At the GGA-PBEsol level, AuZnInSe3 (space group Cc) (P1 order with 71% unlike pairs) shows a formation enthalpy of -0.37 eV per atom.
At the MACE-MPA-0 (machine-learned potential) level, tetragonal InGa2BP4 (space group P-4m2) shows a formation enthalpy of -0.15 eV per atom.
At the WC level, tetragonal Ba3NaMg4 (space group P4/mmm) (remark: doubtful: it includes the strain energy of another functional's geometry) shows a formation enthalpy of 0.00 eV per atom.
At the r²SCAN level, monoclinic MoIrNi (space group P21/m) shows a formation enthalpy of -0.21 eV per atom.
At the SevenNet-0 (machine-learned potential) level, tetragonal Ni5SnSb (space group P4/mmm) shows a formation enthalpy of -0.16 eV per atom.
At the PET-OMat-S (machine-learned potential) level, CoPt5 (space group Cmmm) shows a formation enthalpy of -0.06 eV per atom.
According to GGA-PBEsol, CoCu4Al7 (space group Cmm2) has a formation enthalpy of -0.13 eV per atom.
According to GGA-PBEsol, tetragonal Ti4FeCo3 (space group I4/mmm) (ordering with I4/mmm symmetry, 42% of pairs unlike) has a formation enthalpy of -0.43 eV per atom.